DFT results

With r2SCAN+rVV10, we obtain for the (11-1) surface of ordered Ta<sub>0.5</sub>Nb<sub>2.5</sub>C<sub>2</sub> (space group C2/m, #12) a workfunction of 3.47 eV.
Calculations on the (100) surface of Pd<sub>8</sub>Ge (space group I4/mmm, #139) with RPBE yield a workfunction of 4.69 eV.
Calculations on the (100) surface of SrPd<sub>2</sub>In<sub>5</sub> (space group Immm, #71) with DFT-r2SCAN yield a workfunction of 3.96 eV.
Calculations on the (10-10) surface of Y<sub>3</sub>Pd<sub>2</sub> (space group R-3, #148) with r2SCAN+rVV10 yield a workfunction of 3.38 eV.